compound; space group; method; average volume per atom [Å³/atom]
P1 S1 Ti1; Immm; HSE06; 15